Crystal & System & Functional & Remark & Quadrupole coupling C_Q of ¹⁷O [MHz] & Field-gradient asymmetry η \\
\hline
low-density amorphous InGaZnO₄ (5.53 g/cm³) & O atom (of a hydroxyl; neighbours Zn at 1.96 Å (which has 5 O), In at 2.12 Å (4 O); H at 0.967 Å; 0.97 Å from the defect) at interstitial H (charge -1; as a hydroxyl; nearest metals Zn at 2.4 Å, Ga at 2.5 Å, In at 2.5 Å, In at 2.8 Å and Ga at 3.2 Å) & LAK on r2SCAN geometries & such values missed their lab check; a learned potential made the glass; metals trap two of the electrons, and in HSE06 such forms are almost never as stable as charge +1; includes a lasting rearrangement of the glass & -6.62 & 0.64 \\
non-crystalline In-Ga oxide of metal composition In:Ga = 2:1 & O atom (neighbours In at 2.06 Å (which has 4 O), In at 2.06 Å (4 O), In at 2.39 Å (6 O); 3.32 Å from the defect) at interstitial H (charge -1; as H on metal; nearest metals Ga at 1.8 Å, In at 1.8 Å, In at 2.9 Å, Ga at 3.0 Å and Ga at 3.3 Å) & r2SCAN & such values missed their lab check; a learned potential made the glass; usually not the lowest form at this charge & 5.95 & 0.71 \\